DFT results

According to r2SCANh, trigonal neodymium titanium niobium oxide NdTiNbO6 (P3, No. 143) has a theoretical density of 5.36 g/cm^3 and an energy relative to competing phases of 38 meV atom⁻¹.

According to r2SCAN+rVV10, tetragonal BeB2S4 (I-4, No. 82) has a theoretical density of 2.69 g/cm^3, an energy relative to competing phases of 3 meV atom⁻¹ and a cohesive energy E_c of 4.79 eV atom⁻¹.

At the r2SCAN meta-GGA level, tetragonal BaSbO3 (I4/m, No. 87) shows a theoretical density of 6.68 g/cm^3, an energy relative to competing phases of 69 meV atom⁻¹ and a cohesive energy E_c of 4.82 eV atom⁻¹.

According to r2SCAN meta-GGA, orthorhombic magnesium titanium aluminum boride Mg2TiAlB8 (Pmmm, No. 47) has a theoretical density of 3.24 g/cm^3, an energy relative to competing phases of 32 meV atom⁻¹, a cohesive energy E_c of 5.49 eV atom⁻¹ and a density of states at the Fermi energy of 0.14 per eV per atom.

At the r2SCAN meta-GGA level, In2Ga3O6N (P3m1) shows a theoretical density of 6.60 g/cm^3, an energy relative to competing phases of 14 meV atom⁻¹ and a cohesive energy E_c of 4.67 eV atom⁻¹.

At the r2SCAN meta-GGA level, CaIn2SnN4 (I-42m) shows a theoretical density of 5.75 g/cm^3, an energy relative to competing phases of 63 meV atom⁻¹ and a cohesive energy E_c of 3.96 eV atom⁻¹.

At the DFT (PBEsol) level, monoclinic zirconium nitride Zr4N5 (C2/m, No. 12) shows a theoretical density of 6.20 g/cm^3, an energy relative to competing phases of 0 meV atom⁻¹ and a density of states at the Fermi energy of 0.21 per eV per atom.

At the r2SCAN meta-GGA level, rhombohedral Sc2B2N (R-3m, No. 166) shows a theoretical density of 3.94 g/cm^3, an energy relative to competing phases of 45 meV atom⁻¹, a cohesive energy E_c of 6.40 eV atom⁻¹ and a density of states at the Fermi energy of 0.24 per eV per atom.